DFT results

formula; space group; functional; remark; result
Ba2GaO3; P21; DFT (r2SCAN); -; "formation energy with respect to competing phases 75 meV atom⁻¹; cohesive energy of the solid 5.04 eV atom⁻¹"
Y2BeSi2; Amm2; DFT (r2SCAN); -; "formation energy with respect to competing phases 24 meV atom⁻¹; DOS at EF 0.31 per eV per atom"
Ag3NiNbO5; P-1; r2SCAN+U; -; formation energy with respect to competing phases 10 meV atom⁻¹
Ba2ZrPoO6; Fm-3m; DFT (r2SCAN); with spin-orbit coupling; formation energy with respect to competing phases 37 meV atom⁻¹
HfTiWAu; P4/nmm; DFT (r2SCAN); -; "formation energy with respect to competing phases 101 meV atom⁻¹; DOS at EF 0.73 per eV per atom"
V5Os3B12; P-6m2; DFT (r2SCAN); -; "formation energy with respect to competing phases 54 meV atom⁻¹; DOS at EF 0.28 per eV per atom"
YSnVS5; P21/m; r2SCAN+rVV10; -; "formation energy with respect to competing phases 51 meV atom⁻¹; DOS at EF 0.08 per eV per atom"
TlGaO3; P63/mmc; DFT (r2SCAN); with spin-orbit coupling; formation energy with respect to competing phases 31 meV atom⁻¹
AgAlO2; P2/m; DFT (r2SCAN); -; formation energy with respect to competing phases 233 meV atom⁻¹
Bi2CuAlS5; Cmc21; r2SCAN+rVV10; -; "formation energy with respect to competing phases 34 meV atom⁻¹; cohesive energy of the solid 3.80 eV atom⁻¹"
La2In3N5; Cmc21; DFT (r2SCAN); -; formation energy with respect to competing phases 25 meV atom⁻¹
Mo3BN5; P1; DFT (r2SCAN); -; "formation energy with respect to competing phases 62 meV atom⁻¹; DOS at EF 0.14 per eV per atom"
TlYbZnCl7; P-1; DFT (r2SCAN); -; formation energy with respect to competing phases 30 meV atom⁻¹
In2SnO2; P-3; r2SCAN+rVV10; -; "formation energy with respect to competing phases 87 meV atom⁻¹; cohesive energy of the solid 4.08 eV atom⁻¹"
Cr2Si5O12; P1; r2SCAN+U; -; formation energy with respect to competing phases 89 meV atom⁻¹
CrGe3; Cmmm; DFT (r2SCAN); -; "formation energy with respect to competing phases 47 meV atom⁻¹; DOS at EF 0.10 per eV per atom"
VBO4; I41/amd; hybrid DFT (HSE06); -; formation energy with respect to competing phases 244 meV atom⁻¹
SrScRhS4; P21/m; DFT (r2SCAN); -; formation energy with respect to competing phases 37 meV atom⁻¹
SrBiCoSbO6; R3; r2SCAN+U; -; formation energy with respect to competing phases 14 meV atom⁻¹
MnFeCo2Al3; I4mm; DFT (r2SCAN); -; "formation energy with respect to competing phases 58 meV atom⁻¹; DOS at EF 0.41 per eV per atom"
Cr5CoGa3; I4mm; DFT (r2SCAN); -; "formation energy with respect to competing phases 36 meV atom⁻¹; DOS at EF 0.35 per eV per atom"
Na3Ru3Mo5O24; P1; r2SCAN+U; -; formation energy with respect to competing phases 76 meV atom⁻¹
CoAu2Mo2Te5; P21/m; r2SCAN+rVV10; -; "formation energy with respect to competing phases 136 meV atom⁻¹; cohesive energy of the solid 3.79 eV atom⁻¹; DOS at EF 0.28 per eV per atom"
Ca2PtHgAs2; Pmmn; r2SCAN+rVV10; -; "formation energy with respect to competing phases 50 meV atom⁻¹; DOS at EF 0.03 per eV per atom"
Sc2HfN; P63/mmc; DFT (r2SCAN); -; "formation energy with respect to competing phases 43 meV atom⁻¹; cohesive energy of the solid 5.86 eV atom⁻¹; DOS at EF 0.55 per eV per atom"
BaNi2TiO6; C2/m; r2SCAN+U; -; formation energy with respect to competing phases 29 meV atom⁻¹
NdRu2O5; Pnma; DFT (r2SCAN); -; "formation energy with respect to competing phases 44 meV atom⁻¹; DOS at EF 0.46 per eV per atom"
CaPtH6; F-43m; DFT (r2SCAN); -; formation energy with respect to competing phases -30 meV atom⁻¹
Ti3Ru2Ir3Si2O20; Cmm2; r2SCAN+U; -; "formation energy with respect to competing phases 67 meV atom⁻¹; DOS at EF 0.16 per eV per atom"
CaCoCrVSe6; Cm; DFT (r2SCAN); -; "formation energy with respect to competing phases 66 meV atom⁻¹; cohesive energy of the solid 3.98 eV atom⁻¹"
W2Al4Si; C2/m; DFT (r2SCAN); -; formation energy with respect to competing phases 25 meV atom⁻¹
vanadium(II) oxide; P63/mmc; r2SCAN+U; -; formation energy with respect to competing phases 34 meV atom⁻¹